Simulation summary

cubic Co1 Ir1 Zn1 Zr1 (F-43m), Fe_Ir defect, 1 out of 8 by PBEsol+DMFT => largest paramagnetic-state d-shell local moment at long times 0.304 Bohr magnetons, largest instantaneous d-shell magnetic moment 1.705 Bohr magnetons
orthorhombic Co2 Ni1 Rb2 S4 (Fmmm) by PBEsol+DMFT => largest paramagnetic-state d-shell local moment at long times 1.074 Bohr magnetons, largest instantaneous d-shell magnetic moment 1.532 Bohr magnetons
Ta2Co6B (Fm-3m), (111) surface, 12.7 Å film by PBEsol+DMFT => largest paramagnetic-state d-shell local moment at long times 0.298 Bohr magnetons, largest instantaneous d-shell magnetic moment 1.451 Bohr magnetons, quasiparticle mass renormalisation 1.539
tetragonal Mn1 Os1 V2 (P4/mmm) by PBEsol+DMFT => largest paramagnetic-state d-shell local moment at long times 0.236 Bohr magnetons, largest instantaneous d-shell magnetic moment 1.872 Bohr magnetons, quasiparticle mass renormalisation 1.262
cubic Mn4 Ta1 Ti1 (F-43m), Mg_Mn defect, 1 out of 16 by PBEsol+DMFT (remark: doubtful: the result may owe much to the strain of another method's geometry) => largest paramagnetic-state d-shell local moment at long times 1.060 Bohr magnetons, largest instantaneous d-shell magnetic moment 2.321 Bohr magnetons
corundum-type Ti2O3 (R-3c) by PBEsol+DMFT => largest paramagnetic-state d-shell local moment at long times 0.156 Bohr magnetons, largest instantaneous d-shell magnetic moment 1.329 Bohr magnetons
trigonal Cs2 F6 Rh1 (P-3m1) by PBEsol+DMFT => largest paramagnetic-state d-shell local moment at long times 0.927 Bohr magnetons, largest instantaneous d-shell magnetic moment 1.360 Bohr magnetons
Pd2NiAu (P4/mmm), (110) surface, 7.9 Å film by PBEsol+DMFT => largest paramagnetic-state d-shell local moment at long times 0.917 Bohr magnetons, largest instantaneous d-shell magnetic moment 1.063 Bohr magnetons